At the r2SCAN level, LaNaO6Ti2 in P4/mmm (remark: doubtful) shows a harmonic mean of the directional hole effective masses of 1.231 m_e.
At the SCAN level, orthorhombic tridymite (O2Si) in C222_1 shows a conduction-band effective mass of 0.54 m_e. As measured, O2Si (amorphous) has an electron mass of 0.5 m_e (film, tunnelling effective mass, thermally grown thin oxide, Fowler-Nordheim tunnelling).
According to PET-MAD-S 1.6 (machine-learned potential), ordered Ga0.5Al0.5As0.5Sb0.5 in P3m1 has an E_f of -0.36 eV per atom.
At the LDA level, Al2F9Fe in P-3m1 shows a maximum site-projected spin moment of 4.312 Bohr magnetons.